## 1T-platinum disulfide, Sb at the S position, 2.78% Sb
hybrid DFT (HSE06) results
calculated largest eigenvalue gap in the neighborhood of the Fermi level: 0.545 eV
calculated energy separation between the highest filled and lowest empty states: 0.000 eV
lab value: undoped PtS2 (P-3m1): band gap 0.95 eV

## 3R delafossite YCuO₂, Mo at the Cu position, 1 in 13
PBE0-1/3 results
calculated largest eigenvalue gap in the neighborhood of the Fermi level: 3.382 eV
calculated energy separation between the highest filled and lowest empty states: 3.382 eV
M_tot per cell: 5 Bohr magnetons
largest local spin magnetic moment μ_spin: 3.561 Bohr magnetons
lab value: undoped YCuO2 (phase not stated): optical gap 3.5 eV